DFT results

r2SCAN+SOC gives orthorhombic barium zinc cadmium germanide Ba₂ZnCd₃Ge₄ (space group C222, no. 21) a density of states N(E) averaged over approximately E_F ± 0.2 eV of 0.187 states/eV per atom.
WC predicts that AlB2-type niobium diboride (space group P6/mmm, no. 191) (applied [112̄0]–[0001] shear of +2.4%) has a density of states N(E) averaged over approximately E_F ± 0.2 eV of 0.344 states/eV per atom and a Fermi-surface average of v_F of 8.126 10⁵ m/s.
LDA gives orthorhombic Al₃Cu₂PdSc₂Zr (space group Amm2, no. 38) a density of states N(E) averaged over approximately E_F ± 0.2 eV of 0.736 states/eV per atom.
TPSS gives trigonal Nb-Ti-Mo compound Nb₄Ti₂Mo₃ (space group P3̄m1, no. 164) a density of states N(E) averaged over approximately E_F ± 0.2 eV of 1.186 states/eV per atom.
r2SCAN+rVV10 predicts that V6Mo (space group R-3) (+1.5% biaxial strain in the (0001) plane) has a density of states N(E) averaged over approximately E_F ± 0.2 eV of 1.397 states/eV per atom, a strain energy E_s of 3.437 meV per atom and an average in-plane stress (tensile positive) of 2.553 GPa.
BEEF-vdW predicts that monoclinic SSe₃Ti₂ (space group Pm, no. 6) (+3% strain along the [100] axis, no transverse cell relaxation) has a density of states N(E) averaged over approximately E_F ± 0.2 eV of 0.251 states/eV per atom, a strain energy E_s of 0.340 meV per atom and a uniaxial stress σ (positive in tension) of 0.338 GPa.
HSE06 gives anti-CdI2-type dititanium oxide (space group P3̄m1, no. 164) (applied [112̄0]–[11̄00] shear of +3%) a density of states N(E) averaged over approximately E_F ± 0.2 eV of 0.248 states/eV per atom, a Fermi-surface average of v_F of 5.245 10⁵ m/s, a strain energy E_s of 4.327 meV per atom and a shear stress of 4.015 GPa.
OFR2 predicts that hexagonal La-Pt-Zn compound LaPtZn (space group P6̄m2, no. 187) has a density of states N(E) averaged over approximately E_F ± 0.2 eV of 0.644 states/eV per atom and a Fermi-surface average of v_F of 4.657 10⁵ m/s.
LDA predicts that tetragonal Ta-Nb-Ru compound Ta₂NbRu (space group P4/mmm, no. 123) (-0.75% (100) biaxial strain) has a density of states N(E) averaged over approximately E_F ± 0.2 eV of 0.507 states/eV per atom, a Fermi-surface average of v_F of 5.689 10⁵ m/s, a strain energy E_s of 2.065 meV per atom and an average in-plane stress (tensile positive) of -2.766 GPa.
HSEsol gives Pd4Au (space group Immm) (+1.5% biaxial strain in the (010) plane, other dimensions held) a density of states N(E) averaged over approximately E_F ± 0.2 eV of 0.936 states/eV per atom, a strain energy E_s of 7.741 meV per atom and an average in-plane stress (tensile positive) of 5.350 GPa.
LDA gives CaTiIr (space group P4/nmm) a density of states N(E) averaged over approximately E_F ± 0.2 eV of 1.195 states/eV per atom.
rSCAN gives tetragonal W-Mo-Ga compound WMoGa (space group I4mm, no. 107) (lattice parameters set to TaMoGa values) a density of states N(E) averaged over approximately E_F ± 0.2 eV of 0.813 states/eV per atom and a Fermi-surface average of v_F of 3.790 10⁵ m/s.